Simulation summary

With r2SCAN+rVV10, we obtain for Y₆SnTe₃Se₂ [#12] a DOS at the Fermi level (SOC included) of 0.41 per eV per atom. With r2SCAN+rVV10, we obtain for Y₆ZnTe₅ [#12] a ⟨q_Bader⟩(Y) of 1.65 e, a ⟨q_Bader⟩(Zn) of -2.34 e and a ⟨q_Bader⟩(Te) of -1.51 e. With r2SCAN, we obtain for La₄Rh₃Ga₁₆ [#123] a spectral reflectance R(λ) at 450 nm of 57 %, a spectral reflectance R(λ) at 550 nm of 61 %, a spectral reflectance R(λ) at 633 nm of 59 % and a spectral reflectance R(λ) at 650 nm of 59 %. With r2SCAN, we obtain for YIr₃Al₂ [#191] a nearest-neighbour Ir–Al distance of 2.49 Å and a nearest-neighbour Y–Al distance of 3.20 Å. Calculations on Pd₃Cu₂Zn₄ [#12] with r2SCAN yield a ⟨q_Bader⟩(Pd) of -0.52 e, a ⟨q_Bader⟩(Cu) of 0.06 e and a ⟨q_Bader⟩(Zn) of 0.36 e. Calculations on BaSb₂Te₄ [#63] with r2SCAN+rVV10 yield a magnitude of C_Q(Sb) of 72.1 MHz and a highest NQR transition frequency for Sb of 21.5 MHz. With r2SCAN, we obtain for ordered Ba₀.₅Sr₀.₅AgZn [#164] an average volume per atom of 27 Å³ per atom. Calculations on Cs₂NpI₅Br [#107] with r2SCAN+rVV10 shifted to the HSE06 gap yield a zero-frequency electronic refractive index of 2.01, a high-frequency dielectric constant ε_∞ of 4.05, a RI at 589 nm of 2.17, a Δn(λ → ∞) of 0.022, a birefringence at 589 nm of 0.025 and a lowest photon energy with direct absorption coefficient α_dir ≥ 1 μm⁻¹ of 2.28 eV. Calculations on SrSbF₅ [#57] with r2SCAN yield a m*_h,∥c of 2.4 m_0, a hole effective mass along the a axis of 4.7 m_0 and an effective hole mass parallel to b of 5.5 m_0. Calculations on CrAs [#194] with r2SCAN yield an ε_2 at 3 eV excluding the intraband (Drude) term of 18 and an ε_2 at 5 eV excluding the intraband (Drude) term of 11. Calculations on AgAuTa₂S₄ [#164] with r2SCAN yield an ε_2 at 3 eV excluding the intraband (Drude) term of 5.6 and an ε_2 at 5 eV excluding the intraband (Drude) term of 8.7. With r2SCAN+U+rVV10, we obtain for FrFe₂Cl₆ [#5] a magnetization M of 0.0 μ_B/atom. Calculations on LaY₂In [#71] with r2SCAN yield a free-carrier plasma energy without interband screening of 3.08 eV, a minimum Drude plasma frequency over polarization directions of 2.67 eV, a lowest plasmon frequency of 11.91 eV, a −ε_1/ε_2 at 633 nm of 0.17, a solar energy absorption of an opaque layer of 42 % and a visible transmittance T_vis at a film thickness of 10 nm of 26 %. With r2SCAN+rVV10, we obtain for Mg₂In₂S₅ [#160] an average volume per atom of 23 Å³ per atom. Calculations on LaCuAl₃ [#119] with r2SCAN yield a volume-normalized absorption cross section of a small nanosphere in water (400–700 nm) of 13 μm²/μm³ and a volume-normalized absorption cross section of a small nanosphere in water (700–1350 nm) of 4.9 μm²/μm³. With r2SCAN shifted to the HSE06 gap, we obtain for Ag3PbF7 [Cm] a n (E ∥ b, λ = 589 nm) of 1.91, a refractive index n in the crystallographic c direction at λ = 589 nm of 1.95 and a refractive index along a* (λ = 589 nm) of 2.06. With r2SCAN, we obtain for YMgAu₄Ga₂ [#166] a number of 4p electrons per gallium atom in filled states of 2.6 and a mean energy of the filled gallium 4p states measured from the Fermi level of -3.63 eV. With HSE06, we obtain for K2Na4Fe2O5 [P42/mnm] a calculated E_g (direct) of 3.14 eV. Calculations on Rb3RhF7 [Cm] with r2SCAN yield a V_zz(Rh) of -25.9 ×10²¹ V/m² and an electric field gradient asymmetry η at the rhodium nucleus of 0.04. Calculations on SrPd2Zn5 [Immm] with r2SCAN yield a nearest-neighbour Pd–Zn distance of 2.45 Å and a nearest-neighbour Sr–Pd distance of 3.22 Å. With r2SCAN+rVV10, we obtain for ZnInBr₃ [#1] an average volume per atom of 31 Å³ per atom. Calculations on Tl₃SmBi₂Se₆ [#12] with r2SCAN+rVV10 shifted to the HSE06 gap (remark: 4f levels left out) yield a calculated absorption onset energy minus bandgap of 0.65 eV, a lowest photon energy with direct absorption coefficient α_dir ≥ 10 μm⁻¹ of 2.17 eV, an absorption coefficient at 589 nm from direct transitions of 7.8 per μm and an ideal PCE at 0.5 μm absorber thickness (direct transitions only) of 15.0 %. Calculations on HfBeSi [P63/mmc] with r2SCAN yield an ε_2 at 3 eV excluding the intraband (Drude) term of 15 and an ε_2 at 5 eV excluding the intraband (Drude) term of 14. With r2SCAN, we obtain for BaAg₂PdF₆ [#12] an effective hole mass parallel to b of 1.9 m_0 and a m*_h,∥c of 31 m_0.